Simulation summary

[r2SCAN] cubic ScAuZnIn intermetallic (space group #216), (110) surface plane, 9.4 Å thick layer: work function Φ = 4.27 eV
[PBEsol] tetragonal Ba₂CuO₂IBr (space group #107) (remark: doubtful: it relaxed to a cell whose proportions differ from the given one's by over 8%): volume per atom = 23.0 Å^3/atom